According to r2SCAN meta-GGA, the (001) surface plane of NaSrBO3 (sodium strontium orthoborate) (P2_1/c, #14) (outermost layer Na, subsurface O) has a surface relaxation Δz of the outer Na atoms (relative to the slab center, outward positive) of -0.12 angstrom.